With DFT (PBEsol), we obtain for V3Cr3Ge2 (R32) a V/N of 12.2 A^3/atom. With DFT (r2SCAN), we obtain for MgPb2S2Se (I4mm) a length of lattice vector a of 4.190 Å, a c lattice constant of 17.37 Å, a density of 6.335 g cm⁻³ and an avg. NN distance r$_{NN}$ of 2.641 Å. Calculations on SrAg$_{2}$IrF$_{8}$ (P2/m) with DFT (r2SCAN) yield a magnetic moment per atom of 0.08 μB per atom. With PET-OMAD-S (machine-learned potential), we obtain for TaW$_{3}$SSe$_{7}$ (P3m1) (remark: doubtful: it includes the strain energy of another functional's geometry) a formation energy from the elements of -0.68 eV atom⁻¹. With DFT (LDA), we obtain for Mn$_{2}$CoSi (I4/mmm) (remark: without LO-TO splitting) a highest phonon wavenumber at q = 0 (without LO–TO splitting) of 378 cm⁻¹. With DFT (PBEsol), we obtain for Ba$_{3}$SrZn$_{3}$F$_{14}$ (P31m) an electron band mass of 0.56 m_e. With MACE-MPA-0 (machine-learned potential), we obtain for Zn2Cd2S3Se (P4/mmm) a bulk elastic modulus of 75 GPa. With MACE-MPA-0 (machine-learned potential), we obtain for HgCdZn$_{5}$O$_{7}$ (R3m) a lowest zone-center optical phonon frequency (negative if imaginary) of 13.86 cm⁻¹. With PBEsol+DMFT, we obtain for Ba2TcS4 (I4/mmm) a largest lasting magnetic moment of any d shell in the paramagnetic regime of 0.873 μB, a maximum instantaneous local moment of a d shell of 1.960 μB and a QP mass enhancement of 1.680. Calculations on ordered SnS$_{1.5}$Se$_{0.5}$ (C2/m) with rev-vdW-DF2 yield a formation energy from the elements of -0.46 eV atom⁻¹. Calculations on Ti$_{4}$WCu$_{3}$ (P4/mmm) (under biaxial strain of -4.5% in the (100) plane, other dimensions fixed) with DFT (r2SCAN) yield an avg. NN distance r$_{NN}$ of 2.598 Å, a shortest bond length from Cu to its first coordination sphere of 2.580 Å and a longest Cu bond length in the first coordination shell of 3.131 Å. Calculations on WRu3O8 (C2/m) (at 5 GPa) with PBEsol+DMFT yield a calculated energy gap of 0.00 eV. Calculations on Hf$_{3}$NiO (Cmcm) (lattice parameters set to Hf$_{3}$NiN values) with DFT (r2SCAN) yield a Debye temperature from elastic constants of 341.2 K. With DFT (r2SCAN), we obtain for ZnGe$_{3}$C$_{2}$ (P3m1) a density of 5.500 g cm⁻³, an avg. NN distance r$_{NN}$ of 1.954 Å, a length of lattice vector a of 3.459 Å, a c lattice constant of 8.956 Å and a mean bond length between the Zn site and its 3 nearest neighbours of 2.071 Å. With DFT (PBEsol), we obtain for indium antimonide (Pmna) an average DOS within approximately ±0.4 eV of the Fermi level of 0.507 states/eV per atom. Calculations on Nb$_{2}$MoIr$_{3}$Co$_{6}$ (Pmmm) (-1.2% equibiaxial strain in (001)) with DFT (PBEsol) yield a magnetic moment per atom of 0.00 μB per atom. With evGW+BSE, we obtain for NiMoF$_{6}$ (R-3) (uniaxial [0001] strain of +2.4%) a lowest direct exciton binding energy of 3.236 eV and an energy of the first bright exciton of 3.908 eV. With PBEsol+DMFT, we obtain for Sc4Mn2Fe2Si3Ge (Pm) (-1.5% biaxial strain in the (010) plane) a calculated energy gap of 0.00 eV. Calculations on LaMnAl$_{6}$ (P4/mmm) (lattice parameters set to SrMnAl$_{6}$ values) with DFT (r2SCAN) yield an average DOS within approximately ±0.2 eV of the Fermi level of 0.324 states/eV per atom, a spin polarisation of the electronic states near the Fermi level of -31.73 %, a maximum local spin moment of 3.134 μB and an orbital magnetic moment μ$_{L}$ of the most magnetic species of 0.006 μB. Calculations on C$_{10}$H$_{8}$BrN$_{3}$O$_{2}$ (P2$_{1}$/m) (-1% equibiaxial strain in (001)) with DFT (r2SCAN) yield a calculated minimum direct energy gap of 2.533 eV. With hybrid DFT (HSE06), we obtain for Sc$_{2}$In$_{2}$Al$_{3}$N$_{7}$ (Cm) a calculated minimum direct energy gap of 3.446 eV. With DFT (LDA), we obtain for rhombohedral AuN4Sr8 (R-3m) an average DOS within approximately ±0.4 eV of the Fermi level of 0.266 states/eV per atom. With PBEsol+D3(BJ), we obtain for CsAgO$_{2}$ (Pmmm) an electron band mass of 0.91 m_e. With PET-OMat-S (machine-learned potential), we obtain for Bi$_{2}$YInO$_{6}$ (Pc) (under biaxial strain of +2.4% in the (001) plane, other dimensions fixed) a ΔE vs. the undeformed cell of 12.59 meV atom⁻¹ and a ⟨σ$_{∥}$⟩ (tension positive) of 5.211 GPa.